optB86b-vdW run on a bilayer of GaSe-type GaInS2 (S-Ga-In-S from the bottom) in AbbA CaaC stacking, sites lettered from the bottom, anions in capitals (remark: not checked against measurements) finished: ΔE_stack w.r.t. AbbA BccB = 3.93 meV per unit cell, vertical distance between the nearest atomic planes of adjacent layers = 3.043 Å, electrostatic potential jump from the vacuum below to the vacuum above = -669.4 mV, interlayer shear frequency ωS in the rigid-layer model = 14.9 cm^-1, LB mode frequency (rigid-layer approximation) = 28.1 cm^-1
r2SCAN+rVV10 run on bilayer of GaSe-type In2SeTe (Se-In-In-Te from the bottom) in AbbA CaaC stacking, stacking notation starts at the bottom, capitals mark anions (remark: not checked against measurements) finished: ΔE_stack w.r.t. AbbA BccB = 3.21 meV per unit cell, electrostatic potential jump from the vacuum below to the vacuum above = 513.5 mV, interlayer electron transfer (bottom to top) = 1.65 ×10¹² cm⁻²